Computed values

When GeTe in R3m (polar rhombohedral structure, in biaxial tension in (11-20), equal strains in the plane, free along its normal) is calculated with RPBE (remark: not checked against measurements; in r2SCAN an instability sets in before the peak), the theoretical strength σ_th under biaxial loading (first maximum of true stress vs. strain) is 2.53 GPa and the in-plane equibiaxial strain ΔL/L_0 at the stress peak is 11 %. We ran PBEsol on ZnO in P63mc (WZ, isotropic in-plane tensile strain in (10-10), out-of-plane σ_zz = 0) (remark: not checked against measurements; in r2SCAN an instability sets in before the peak) and found that its theoretical strength σ_th under biaxial loading (first maximum of true stress vs. strain) is 21.7 GPa and its in-plane equibiaxial strain ΔL/L_0 at the stress peak is 14.6 %. We ran RPBE on CoAl in Pm-3m (biaxial tension, ε_xx = ε_yy, σ_zz = 0, z ⊥ (111)) (remark: not checked against measurements) and found that its theoretical strength σ_th under biaxial loading (first maximum of true stress vs. strain) is 30.5 GPa and its in-plane equibiaxial strain ΔL/L_0 at the stress peak is 20 %.